First-principles data

## BiSeI (space group P21/m), +0.5% biaxial strain in the (100) plane
r2SCAN+D3(BJ) results
E(ε) − E(0): 0.213 meV atom⁻¹
average in-plane stress (tensile positive): 0.197 GPa

## Hg4Zn4SeSTe6 (space group P1), +1.2% biaxial strain in the (001) plane
r2SCAN results
E(ε) − E(0): 2.061 meV atom⁻¹
average in-plane stress (tensile positive): 0.953 GPa

## σ-Ta2Al, +3.6% biaxial strain in the (110) plane
PET-OMAD-S (machine-learned potential) results
E(ε) − E(0): 40.41 meV atom⁻¹
average in-plane stress (tensile positive): 10.14 GPa

## In3S4 (space group Fd-3m), +2% biaxial strain in the (001) plane, other dimensions held
SevenNet-0 (machine-learned potential) results
E(ε) − E(0): 6.884 meV atom⁻¹
average in-plane stress (tensile positive): 2.105 GPa